Computed values

Ba3BiAs4 (Immm), +2.25% [001] uniaxial strain, lateral dimensions fixed by rVV10 (remark: doubtful) => density of states within about 0.2 eV of the Fermi level 0.412 states/eV per atom